Computed values

| Crystal | Space group | Theory | Remark | Result |
|---|---|---|---|---|
| Ti2PS2 | C2/m, monoclinic | DFT (LDA) | - | D(E) averaged from about 0.4 eV below to about 0.4 eV above E_F 0.462 states/eV per atom |
| MnRh | Pmma | SevenNet-l3i5 (machine-learned potential) | not the ground state | lowest q = 0 optical phonon frequency ν_opt (minus sign if imaginary) 40.60 cm⁻¹ |